{"formula": "tetragonal NbAs2", "sg": "No. 139", "xc": "PET-OMat-S (machine-learned potential)", "formation enthalpy [eV/atom]": -0.37}
{"formula": "orthorhombic NaLi3Cu4O4", "sg": "No. 44", "xc": "MACE-MPA-0 (machine-learned potential)", "formation enthalpy [eV/atom]": -1.20}
{"formula": "La2CdSi", "sg": "Amm2", "xc": "DFT (LDA)", "remark": "doubtful: it includes the strain energy of another functional's geometry", "formation enthalpy [eV/atom]": -0.43}
{"formula": "monoclinic MoSn2S6", "sg": "No. 12", "case": "nanosheet, 1 ML", "xc": "rev-vdW-DF2", "formation enthalpy [eV/atom]": -0.43}
{"formula": "trigonal PtCu5", "sg": "No. 164", "xc": "MACE-MPA-0 (machine-learned potential)", "formation enthalpy [eV/atom]": -0.04}
{"formula": "hexagonal ZrN", "sg": "No. 194", "xc": "DFT-PBEsol", "remark": "doubtful: it includes the strain energy of another functional's geometry", "formation enthalpy [eV/atom]": -1.92, "experimental value": "ZrN (Fm-3m): formation enthalpy -87 kcal/mol, or -1.89 eV/atom (298 K)"}
{"formula": "orthorhombic Cd3ZnTe2S2", "sg": "No. 35", "xc": "PET-MAD-S 1.6+D3(BJ) (machine-learned potential)", "formation enthalpy [eV/atom]": -0.68}
{"formula": "monoclinic ordered CoGe0.5Si0.5", "sg": "No. 4", "xc": "DFT (LDA)", "formation enthalpy [eV/atom]": -0.50}
{"formula": "La2PtAlSi2", "sg": "Imm2", "xc": "DFT-PBE", "formation enthalpy [eV/atom]": -0.90}
{"formula": "hexagonal CdZnPF", "sg": "No. 187", "xc": "PET-MAD-S 1.6 (machine-learned potential)", "formation enthalpy [eV/atom]": -1.06}
{"formula": "YPdGe", "sg": "F-43m", "xc": "DFT-PBEsol", "remark": "doubtful: it includes the strain energy of another functional's geometry", "formation enthalpy [eV/atom]": -0.78}
{"formula": "rock-salt PbTe", "sg": "No. 225", "xc": "PET-MAD-S 1.6 (machine-learned potential)", "formation enthalpy [eV/atom]": -0.53, "experimental value": "formation enthalpy -70.7 kJ/mol, or -0.366 eV/atom (298 K)"}
{"formula": "orthorhombic VGeSi", "sg": "No. 22", "xc": "MACE-MPA-0 (machine-learned potential)", "formation enthalpy [eV/atom]": -0.29}
{"formula": "Ge2STe", "sg": "Cm", "xc": "DFT (LDA)", "remark": "doubtful: it includes the strain energy of another functional's geometry", "formation enthalpy [eV/atom]": -0.18}
{"formula": "monoclinic MgZn2O3", "sg": "No. 8", "xc": "DFT-PBE", "remark": "doubtful: it includes the strain energy of another functional's geometry", "formation enthalpy [eV/atom]": -1.76}
{"formula": "rhombohedral PdAu2Cu3Sn6", "sg": "No. 146", "xc": "DFT-r2SCAN", "formation enthalpy [eV/atom]": -0.13}